Calculated properties

Calculations on a Zn atom (bonded to 4 O at 1.92 to 2.07 Å) in amorphous InGaZnO4 of low density (5.53 g/cm³) (defect-free, quenched sample 7) with r2SCAN with semicore states (remark: such values missed their lab check; a learned potential made the glass) yield a C_Q (e²qQ/h) of ⁶⁷Zn of 20.4 MHz.